Simulation summary

Within r²SCAN, against HSE06's band edges, a gallium substitutional on germanium in AsGe2NaO12Sr2Y2 (No. 142) is found to have a defect's acceptor level, above the valence-band top of 1.72 eV and a defect's deepest level, from the nearer band edge of 1.72 eV.